Computed values

According to DFT (r2SCAN), C at the N position (C<sub>N</sub>) in hexagonal boron nitride (using measured cell parameters, net charge -1) has a Bader charge of B (mean over 3 atoms 1.5 Å from the defect's centre) of 2.10 e, a Bader charge of N (mean over 6 atoms 2.5 Å from the defect's centre) of -2.22 e, a Bader charge of B (mean over 3 atoms 2.9 Å from the defect's centre) of 2.21 e, a Bader charge of B (mean over 2 atoms 3.3 Å from the defect's centre) of 2.22 e and a Bader charge of N (one atom 3.6 Å from the defect's centre) of -2.22 e.

At the DFT (r2SCAN) level, B interstitial at the (0001) I1 stacking fault in Ru (ruthenium) (No. 194) shows a Bader charge of B (on the lowest site in the fault) of -0.12 e, a distance from B to its nearest atom (on the lowest site in the fault) of 2.012 Å, a Bader charge of B (far from the fault) of -0.12 e, a distance from B to its nearest atom (far from the fault) of 2.017 Å and a relaxation volume (far from the fault) of 8.7 Å³.

According to DFT (r2SCAN), the O-B pair (O<sub>C</sub>–B<sub>Si</sub>) in 4H-silicon carbide (4H polytype, charge +1, on the Si site with 4 C at 1.88 to 1.89 Å and the C site with 4 Si at 1.88 to 1.90 Å, atom: B with 3 C at 1.63 Å, part of the defect) has a Bader charge of B (ground state) of 1.82 e.

At the DFT (r2SCAN) level, an additional B atom in a-MoN (in one cell, at the highest saddle of the easiest endless path, with nearby atoms N 2.09, Mo 2.10, Mo 2.16, Mo 2.19, Mo 2.19, Mo 2.22 Å away) (remark: a learned potential made the glass) shows a Bader charge of B of -0.49 e, a rough partial volume of B of 7.5 Å³ and a largest displacement of a host atom (one of Mo) of 0.49 Å.

At the r2SCAN on r2SCAN+rVV10 geometries level, a B atom (bonded to 3 Cl, and to N of the surface) of intact adsorbed BCl3 on β-Si<sub>3</sub>N<sub>4</sub> (0001) facet functionalized with NH<sub>2</sub> at 6.0/nm² and NH at 6.0/nm² (θ = 0.67 nm⁻²) shows a Bader charge of B (ground state) of 2.10 e, a Bader charge of B (with the core hole, counting its charge) of 0.75 e and an adsorbate's gain of Bader electrons with the core hole (which overstates the charge transfer) of 0.57.

At the r2SCAN on r2SCAN+rVV10 geometries level, a B atom (in BCl2; bonded to 2 Cl, and to O of the surface) of the adsorbed product of the step O-H* + BCl3 → O-BCl2* + HCl on (2×1)-reconstructed Ge(100) surface with one Ge–OH and one Ge–H per dimer, all Ge–OH on the same side of the row (θ = 0.78 nm⁻²) (remark: the product may have lower forms) shows a Bader charge of B (ground state) of 2.17 e.

According to DFT (r2SCAN), the bound B–vacancy pair, with the vacancy on the Ni site, in Ni<sub>3</sub>Al (trinickel aluminide) (No. 221) (B coordinated by 5 Ni) (remark: run without spin, though r2SCAN would give the crystal moments) has a Bader charge of B of -0.13 e and a Bader volume of B of 8.3 Å³.

According to r2SCAN on r2SCAN+rVV10 geometries, a B atom (bonded to 3 F, and to O of the surface) of intact adsorbed BF3 on a-SiO<sub>2</sub> functionalized with OH at 4.1 groups/nm² (θ = 0.69 nm⁻²) (remark: one small patch, and a learned potential made the glass; the surface is metastable, as it has a lower form; at best metastable, as a reacted form is lower) has a Bader charge of B (ground state) of 2.46 e, a Bader charge of B (with the core hole, counting its charge) of 2.35 e and an adsorbate's gain of Bader electrons with the core hole (which overstates the charge transfer) of 0.37.

According to DFT (r2SCAN), B interstitial migration in TiAl (titanium aluminide) (No. 123) (at the highest-energy saddle point for 3D diffusion, B coordinated by 3 Al and 3 Ti) (remark: run without spin, though r2SCAN would give the crystal moments) has a Bader charge of B of -2.47 e and a Bader volume of B of 17.3 Å³.

At the r2SCAN on r2SCAN+rVV10 geometries level, a B atom (bonded to 3 F, and to O of the surface) of intact adsorbed BF3 on hydroxylated α-Al<sub>2</sub>O<sub>3</sub>(0001) (15.3 bridging OH/nm²) (θ = 0.73 nm⁻²) shows a Bader charge of B (ground state) of 2.46 e, a Bader charge of B (with the core hole, counting its charge) of 2.30 e and an adsorbate's gain of Bader electrons with the core hole (which overstates the charge transfer) of 0.44.

At the r2SCAN on r2SCAN+rVV10 geometries level, a B atom (bonded to 3 C, and to Si of the surface) of intact adsorbed BMe3 on clean (100) surface of silicon with p(2×2) ordering of buckled dimers (θ = 0.85 nm⁻²) (remark: at best metastable, as a reacted form is lower) shows a Bader charge of B (ground state) of 1.68 e, a Bader charge of B (with the core hole, counting its charge) of -0.26 e and an adsorbate's gain of Bader electrons with the core hole (which overstates the charge transfer) of 0.90.

At the DFT (r2SCAN) level, B_Ga at the (0001) extrinsic stacking fault in GaN (gallium nitride) (No. 186) (charge state 0) shows a Bader charge of B (on the site nearest the fault plane) of 2.19 e, a distance from B to its nearest atom (on the site nearest the fault plane) of 1.668 Å, a Bader charge of B (far from the fault) of 2.19 e, a distance from B to its nearest atom (far from the fault) of 1.668 Å and a relaxation volume (far from the fault) of -13.1 Å³.

According to DFT (r2SCAN), the F-B pair (F<sub>O</sub>–B<sub>Si</sub>) in sinoite (disilicon dinitride oxide) (charge 0, atom: B with 3 N at 1.48 to 1.49 Å, part of the defect) has a Bader charge of B (ground state) of 2.23 e.

According to DFT (r2SCAN), the bound B–vacancy pair, with the vacancy on the Ru site, in RuAl (ruthenium aluminide) (No. 221) (B coordination: 7 Ru + 1 Al, one Al atom shifted from Al site to Ru site) has a Bader charge of B of -0.21 e and a Bader volume of B of 8.8 Å³.

According to r2SCAN on r2SCAN+rVV10 geometries, a B atom (bonded to 3 F, and to O of the surface) of intact adsorbed BF3 on hydroxylated monoclinic HfO2(-111), with 2.3 terminal OH and 2.3 bridging OH per nm² (coverage 0.76 per nm²) has a Bader charge of B (ground state) of 2.45 e, a Bader charge of B (with the core hole, counting its charge) of 2.30 e and an adsorbate's gain of Bader electrons with the core hole (which overstates the charge transfer) of 0.47.

At the r2SCAN on r2SCAN+rVV10 geometries level, a B atom (bonded to 3 F, and to O of the surface) of intact adsorbed BF3 on (110) surface of molybdenum with a 2×1 superstructure of oxygen in threefold hollows at half-monolayer coverage (θ = 0.89 nm⁻²) shows a Bader charge of B (ground state) of 2.45 e, a Bader charge of B (with the core hole, counting its charge) of 2.26 e and an adsorbate's gain of Bader electrons with the core hole (which overstates the charge transfer) of 0.58.